First-principles data

transition-state theory on HSE06-D3(BJ)//r²SCAN+rVV10 run on hydroxylated (0001) face of hexagonal wurtzite ZnO with OH in bridging positions at 5.6 groups per nm², Mo(CO)6 adsorbed, cell footprint 1.08 nm², gas pressure set to 10 Pa (remark: not checked against measurements; the polar slab has an unscreened field) finished: log10 of the fractional coverage of physisorbed or chemisorbed intact molecules in equilibrium with the gas at 250 °C, not counting reactions = -7.8
transition-state theory on HSE06-D3(BJ)//r²SCAN+rVV10 run on amorphous HfO2 with 6.7 OH per nm², HfCl4 adsorbed on a full inhibitor layer of butyl(dimethylamino)dimethylsilane (bound by SiMe2(nBu)(NMe2) + H* → SiC6H15* + C2H7N; 2.5 per nm²), 1.19 nm² cell, gas at 10 Pa (remark: not checked against measurements; one patch of a glass that a learned potential made; with estimated vibrations) finished: log10 of the fractional coverage of physisorbed or chemisorbed intact molecules in equilibrium with the gas at 250 °C, not counting reactions = -7.3
transition-state theory on rev-vdW-DF2//r²SCAN+rVV10 run on clean TiN(100), (ethylcyclopentadienyl)(pyrrolyl)ruthenium adsorbed on a full inhibitor layer of acetic acid (bound by AcOH → C2H3O2* + ½ H2; 5.6 per nm²), less one molecule per cell,, cell footprint 1.78 nm², gas pressure set to 10 Pa (remark: not checked against measurements; its electronic state is in doubt; with estimated vibrations) finished: log10 of the fractional coverage of physisorbed or chemisorbed intact molecules in equilibrium with the gas at 250 °C, not counting reactions = -2.8
transition-state theory on ωB97M-V//r²SCAN+rVV10 run on methylated amorphous SiO2 with 2.8 Si-CH3/nm² and 1.4 OH/nm² (model of SiOCH), bis(N,N'-diisopropylacetamidinato)manganese adsorbed on a full inhibitor layer of (dimethylamino)trimethylsilane (bound by SiMe3(NMe2) + H* → SiC3H9* + C2H7N; 0.7 per nm²), cell footprint 1.45 nm², gas pressure set to 10 Pa (remark: not checked against measurements; one patch of a glass that a learned potential made; the slab may have a lower form; with estimated vibrations) finished: log10 of the fractional coverage of physisorbed or chemisorbed intact molecules in equilibrium with the gas at 250 °C, not counting reactions = -6.0
transition-state theory on optB88-vdW//r²SCAN+rVV10 run on clean Mo(110) surface, H2 adsorbed on a full inhibitor layer of iodoethane (bound by EtI → C2H5* + I*; 2.6 per nm²), cell footprint 1.54 nm², gas pressure set to 10 Pa (remark: r2SCAN+rVV10 missed its lab check on layers' densities and losses) finished: log10 of the fractional coverage of physisorbed or chemisorbed intact molecules in equilibrium with the gas at 250 °C, not counting reactions = -6.6
transition-state theory on optB88-vdW//r²SCAN+rVV10 run on clean Ru(0001) surface, HfCl4 adsorbed on a full inhibitor layer of acetone (bound by acetone → C3H5O* + ½ H2; 4.4 per nm²), less one molecule per cell,, cell footprint 1.57 nm², gas pressure set to 10 Pa (remark: not checked against measurements; with estimated vibrations) finished: log10 of the fractional coverage of physisorbed or chemisorbed intact molecules in equilibrium with the gas at 250 °C, not counting reactions = -0.6
transition-state theory on optB88-vdW//r²SCAN+rVV10 run on clean W(110) surface, bis(tert-butylimido)bis(dimethylamido)molybdenum adsorbed on a full inhibitor layer of aniline (bound by aniline → C6H6N* + ½ H2; 2.7 per nm²), less one molecule per cell,, cell footprint 1.48 nm², gas pressure set to 10 Pa (remark: not checked against measurements; with estimated vibrations) finished: log10 of the fractional coverage of physisorbed or chemisorbed intact molecules in equilibrium with the gas at 250 °C, not counting reactions = -3.6
transition-state theory on rev-vdW-DF2//r²SCAN+rVV10 run on bare Cu(111), bis(1-dimethylamino-2-propoxo)copper adsorbed, 1.48 nm² cell, gas at 10 Pa (remark: this method missed its lab check on desorption; a lower, reacted state exists) finished: log10 of the fractional coverage of physisorbed or chemisorbed intact molecules in equilibrium with the gas at 250 °C, not counting reactions = 0.0